First-principles data

hybrid DFT (HSE06) predicts that Al₃NiRu₂ [P3̄m1, no. 164] (+4.5% biaxial strain in the (0001) plane) has a density of states within about 0.2 eV of the Fermi energy of 0.193 states/eV per atom, a strain energy Es of 64.91 meV atom⁻¹ and an avg. in-plane stress (+ = tension) of 17.00 GPa.

DFT (PBEsol) gives Ga3B2NAs4 [R3m] a density of states within about 0.2 eV of the Fermi energy of 0.079 states/eV per atom.